Calculated properties

a free-standing (011) film of 5 cation layers cut from antipolar orthorhombic (Pbca) HfO2, indexed on a 10.0 × 5.2 × 5.0 Å cell, bare / one-shot HSE06 on r2SCAN+rVV10 orbitals and geometries (remark: not checked against measurements; it may have no barrier to the lower form; only metastable; the k-mesh can miss a band edge) / electron affinity (from the bulk band edge, mean of both faces) 1.69 eV
m-ZrO2 (010) slab in vacuum (P21/c, 6 cation layers), each surface carrying 4 added H2O per 27 Å² / one-shot HSE06 on r2SCAN+rVV10 orbitals and geometries (remark: not checked against measurements; some molecules are loosely bound and turn easily; sensitive to the arrangement of H; the k-mesh can miss a band edge) / electron affinity (from the bulk band edge, mean of both faces) 2.28 eV
unsupported 5-cation-layer Hf0.5Zr0.5O2 (101) slab cleaved from the tetragonal P42/nmc phase, indices defined for lattice constants 3.6, 3.6, 5.2 Å, hafnium and zirconium occupying alternate planes, double-sided adsorption with 4 H2O per side in a 45 Å² cell / one-shot HSE06 on r2SCAN+rVV10 orbitals and geometries (remark: not checked against measurements; it may have no barrier to the lower form; sensitive to the arrangement of H; only metastable; the k-mesh can miss a band edge) / electron affinity (from the bulk band edge, face with the higher vacuum level) 0.47 eV / electron affinity (from the bulk band edge, face with the lower vacuum level) 0.44 eV